When Zn6S5Te (P3m1) is calculated with PBE, the calculated band gap is 0.19 eV.
When CoNiAl intermetallic (#8) is calculated with PET-OMat-S (machine-learned potential), the G$_H$ is 61.16 GPa and the VRH Young's modulus is 163.5 GPa.
When Hf$_2$TiVO$_8$ (hafnium titanium vanadium oxide) (#6) (biaxially strained by +0.75% in the (010) plane) is calculated with PBEsol, the atomic volume is 18.4 Å³/atom.
We ran PBEsol on Sr$_3$Hf$_2$ZrO$_9$ (strontium hafnium zirconium oxide) (#123) (biaxially strained by +1.5% in the (001) plane) and found that its atomic volume is 14.2 Å³/atom.